crystal; symmetry; functional; shear modulus μ [GPa]; Young's modulus [GPa]; Poisson ratio (ν); density ρ [g/cc]; B [GPa]; universal anisotropy index A^U
ScPd3Au2; Cmmm; r²SCAN; 56.8; 152; 0.34; 12.9; 159; 0.52
In5Se5Br; Pmn2_1; r²SCAN+rVV10; 17.5; 45.4; 0.29; 5.92; 35.5; 0.73